{"formula": "rhombohedral LaAlO3", "case": "Al-site Sb, net spin 0 μB at charge +2 and 1 μB at charge +1", "xc": "DFT (r2SCAN)", "remark": "one charge is never the lowest (negative U); such energies were too low in their lab check", "E_opt (vertical), electron photoionization to the conduction band from charge +1 [eV]": 1.80, "vertical luminescence energy for valence-band hole capture, initial defect charge +1 [eV]": 2.59}
{"formula": "fluorinated (-111) surface of monoclinic ZrO2 with 18.0 F atoms per nm²", "case": "reaction Zr* + 4 F* + 3 Hacnac(g) → Zr vacancy + ZrF(acnac)3(g) + 3 HF(g) (acnac = 4-iminopent-2-en-2-olate) at a top Zr atom (originally bonded to 6 F; already out on the surface, 6.4 Å from its lattice site), in a rebuilt form of the surface, 1.33 nm² cell", "xc": "rev-vdW-DF2//r2SCAN+rVV10", "remark": "r2SCAN+rVV10 missed its lab check on which materials etch; the last uptake includes an O atom's return to its site; the surface has many rebuilt forms, and lower ones may exist; the surface is metastable, as it has a lower form", "energy change of the overall reaction per etched atom [eV]": 2.67}
{"formula": "amorphous indium zinc oxide with an atomic In:Zn ratio of 1:5", "case": "O atom (bonded to 1 In and 3 Zn; 2.90 Å from the defect) at an O vacancy (charge 0; the missing O was bonded to 2 In and 2 Zn; nearest metals In at 1.5 Å, Zn at 2.0 Å, In at 2.5 Å, Zn at 2.5 Å and Zn at 3.3 Å)", "xc": "DFT (r2SCAN)", "remark": "such values missed their lab check; a learned potential made the glass; includes a lasting rearrangement of the glass", "NQCC C_Q for ¹⁷O [MHz]": -3.01, "quadrupolar asymmetry parameter η_Q": 0.79}
{"formula": "hydrogenated amorphous silicon carbide (a-SiC:H, 42 at.% H, Si40C44H60 cell)", "case": "reaction Si-CH3 + HBr → Si-Br + CH4 of one molecule with one Si-CH3 bond, at one 1.86 Å bond picked as typical, with the attacked Si bonded to 4 C, and the leaving C to 3 H and 1 Si at angles of 107°, 113° and 114° to the bond, at the transition state", "xc": "r2SCAN+rVV10", "remark": "the glass is a bond-switching model; the highest of 2 saddles", "partial charge of the attacked silicon from Bader analysis [e]": 2.38, "Bader charge q(C) of the leaving atom [e]": -0.07, "Bader charge on the Br atom of the molecule [e]": -0.67, "Bader charge on the transferred H atom [e]": 0.09}
{"formula": "beta-Ga2O3", "sg": "#12", "case": "O-site S next to a Ga vacancy, on the Ga site with 4 O neighbours at a mean 1.84 Å and the O site with 3 Ga neighbours at a mean 1.87 Å, net spin 1 μB at charge 0 and 0 μB at charge -1", "xc": "hybrid DFT (HSE06)", "remark": "the same atoms are lower as another defect", "transition level ε(0/1-) measured from the VBM [eV]": 2.94, "transition level ε(0/1-) measured down from the CBM [eV]": 1.27}
{"formula": "rutile TiO2", "case": "Ti-site Ir, charge 0, spin 1/2, about C2h symmetry, nucleus: Ti with 6 O at 1.92 to 1.99 Å, 3.59 Å from the atom with the most spin, mean of 4 alike", "xc": "hybrid DFT (HSE06)", "remark": "hardly checked against measurements for such a metal", "A_iso(⁴⁷Ti) [MHz]": 0.50, "A_dip(⁴⁷Ti) (A∥ = A_iso + 2A_dip) [MHz]": -0.12}
{"formula": "ZnO", "case": "O-site N next to O-site S, charge +2, spin 1/2, about C1 symmetry, nucleus: Zn with 3 O at 1.91 to 1.95 Å and 1 S at 2.38 Å, 3.3 Å from the atom with the most spin", "xc": "hybrid DFT (HSE06)", "remark": "the isotropic part lacks core polarization", "⁶⁷Zn A-tensor principal value closest to zero [MHz]": -0.37, "zinc-67 hyperfine interaction along the principal axis of intermediate coupling strength [MHz]": -7.30, "principal component of A(⁶⁷Zn) with the largest absolute value [MHz]": -9.07}
{"formula": "the aqueous cleavage of the Zr-O bond of Zr(OH)3-OZr(OH)3 (a cluster model of ZrO2) by HF2⁻", "case": "6 further explicit waters, etchant at 1 mol/L, a path on which the metal first binds the new group", "xc": "ωB97M-V/SMD//B3LYP-D4", "remark": "this method missed its lab check; includes the metal's uptake of water; the metal may hold too few waters; forms with a further bridge, which can be much lower, were left out", "relative electronic energy of the pre-reactive complex (separated reactants set to zero) [kJ/mol]": -187.9, "electronic energy of TS1 (Zr–F bond formation) relative to the isolated reactants [kJ/mol]": -168.6, "electronic energy of INT1 (scissile bond intact, new group other than water bound to the metal) relative to the isolated reactants [kJ/mol]": -219.9, "ΔE_el(TS2, Zr–F formation) vs. separated reactants [kJ/mol]": -184.4, "electronic energy of the second intermediate (bond intact, new non-water ligand on the metal) relative to separated reactants [kJ/mol]": -244.4, "electronic energy of the third transition state relative to the separated reactants (Zr-O forms and Zr-O breaks) [kJ/mol]": -186.2}